Computed values

Task: estimate the DFT (r2SCAN) result for B₆Ga₃Ni₂₀ in Fm-3m.
Answer: Ni 3d projected DOS at the Fermi level (states/eV per Ni atom) 0.50, Ga 4s projected DOS at the Fermi level (states/eV per Ga atom) 0.023, Ga 4p projected DOS at the Fermi level (states/eV per Ga atom) 0.21 and B 2p projected DOS at the Fermi level (states/eV per B atom) 0.18

Task: estimate the DFT (r2SCAN) result for Ga₉Hf₂Sc in P4/mmm.
Answer: Sc 3d projected DOS at the Fermi level (states/eV per Sc atom) 0.34, Hf 5d projected DOS at the Fermi level (states/eV per Hf atom) 0.39, Ga 4s projected DOS at the Fermi level (states/eV per Ga atom) 0.082 and Ga 4p projected DOS at the Fermi level (states/eV per Ga atom) 0.16

Task: estimate the DFT (r2SCAN) result for Mo₄Nb₅Pt in P4/mmm.
Answer: Nb 4d projected DOS at the Fermi level (states/eV per Nb atom) 0.73, Mo 4d projected DOS at the Fermi level (states/eV per Mo atom) 0.57 and Pt 5d projected DOS at the Fermi level (states/eV per Pt atom) 0.59

Q: What does DFT (r2SCAN) give for CuGaLa₂ in P4/mmm?
A: The La 5d projected DOS at the Fermi level (states/eV per La atom) is 0.97, the La 4f projected DOS at the Fermi level (states/eV per La atom) is 0.11, the Cu 3d projected DOS at the Fermi level (states/eV per Cu atom) is 0.13, the Ga 4s projected DOS at the Fermi level (states/eV per Ga atom) is 0.037 and the Ga 4p projected DOS at the Fermi level (states/eV per Ga atom) is 0.49.

Task: estimate the DFT (r2SCAN) result for Mg₃Ni₆Si₂ in Im-3m.
Answer: Ni 3d projected DOS at the Fermi level (states/eV per Ni atom) 0.50 and Si 3p projected DOS at the Fermi level (states/eV per Si atom) 0.36

Task: estimate the DFT (r2SCAN) result for Ag₆GeO₈S in I4₁/amd.
Answer: Ag 4d projected DOS at the Fermi level (states/eV per Ag atom) 0.024, Ge 4s projected DOS at the Fermi level (states/eV per Ge atom) 0.002, Ge 4p projected DOS at the Fermi level (states/eV per Ge atom) 0.00, S 3p projected DOS at the Fermi level (states/eV per S atom) 0.00 and O 2p projected DOS at the Fermi level (states/eV per O atom) 0.016

Task: estimate the DFT (r2SCAN) result for SmCu4Ag in F-43m.
Answer: Sm 5d projected DOS at the Fermi level (states/eV per Sm atom) 0.95, Cu 3d projected DOS at the Fermi level (states/eV per Cu atom) 0.16 and Ag 4d projected DOS at the Fermi level (states/eV per Ag atom) 0.026

Q: What does DFT (r2SCAN) give for AlCu₂RuSc₄ in R-3m?
A: The Sc 3d projected DOS at the Fermi level (states/eV per Sc atom) is 0.68, the Ru 4d projected DOS at the Fermi level (states/eV per Ru atom) is 0.25, the Cu 3d projected DOS at the Fermi level (states/eV per Cu atom) is 0.13 and the Al 3p projected DOS at the Fermi level (states/eV per Al atom) is 0.24.

Q: What does DFT (r2SCAN) give for MgZn2-type Re₂Sc?
A: The Sc 3d projected DOS at the Fermi level (states/eV per Sc atom) is 0.40 and the Re 5d projected DOS at the Fermi level (states/eV per Re atom) is 0.66.

Task: estimate the DFT (r2SCAN) result for Ge₂PdSr₂ in C2/m.
Answer: Sr 4d projected DOS at the Fermi level (states/eV per Sr atom) 0.36, Pd 4d projected DOS at the Fermi level (states/eV per Pd atom) 0.26, Ge 4s projected DOS at the Fermi level (states/eV per Ge atom) 0.017 and Ge 4p projected DOS at the Fermi level (states/eV per Ge atom) 0.67

Task: estimate the DFT (r2SCAN) result for B₆Ir₁₂La in R-3m.
Answer: La 5d projected DOS at the Fermi level (states/eV per La atom) 0.36, La 4f projected DOS at the Fermi level (states/eV per La atom) 0.091, Ir 5d projected DOS at the Fermi level (states/eV per Ir atom) 0.95 and B 2p projected DOS at the Fermi level (states/eV per B atom) 0.12

Q: What does r2SCAN+rVV10 give for Cs₃NpS₈U₃ in R-3m?
A: The U 6d projected DOS at the Fermi level (states/eV per U atom) is 0.17, the U 5f projected DOS at the Fermi level (states/eV per U atom) is 0.78, the Np 6d projected DOS at the Fermi level (states/eV per Np atom) is 0.15, the Np 5f projected DOS at the Fermi level (states/eV per Np atom) is 0.095 and the S 3p projected DOS at the Fermi level (states/eV per S atom) is 0.049.

Task: estimate the r2SCAN+U result for FMn₃O₅ in P2/m.
Answer: Mn 3d projected DOS at the Fermi level (states/eV per Mn atom) 0.28, O 2p projected DOS at the Fermi level (states/eV per O atom) 0.087 and F 2p projected DOS at the Fermi level (states/eV per F atom) 0.055

Task: estimate the DFT (r2SCAN) result for Sc3RuCu2 in P4/mmm.
Answer: Sc 3d projected DOS at the Fermi level (states/eV per Sc atom) 0.64, Ru 4d projected DOS at the Fermi level (states/eV per Ru atom) 0.26 and Cu 3d projected DOS at the Fermi level (states/eV per Cu atom) 0.10

Task: estimate the DFT (r2SCAN) result for As₄Hf₃Ni₃Pd in Pm.
Answer: Hf 5d projected DOS at the Fermi level (states/eV per Hf atom) 0.18, Ni 3d projected DOS at the Fermi level (states/eV per Ni atom) 0.14, Pd 4d projected DOS at the Fermi level (states/eV per Pd atom) 0.052, As 4s projected DOS at the Fermi level (states/eV per As atom) 0.005 and As 4p projected DOS at the Fermi level (states/eV per As atom) 0.055

Q: What does DFT (r2SCAN) give for MoP₂Rh in P6₃/mmc?
A: The Mo 4d projected DOS at the Fermi level (states/eV per Mo atom) is 0.52, the Rh 4d projected DOS at the Fermi level (states/eV per Rh atom) is 0.52 and the P 3p projected DOS at the Fermi level (states/eV per P atom) is 0.26.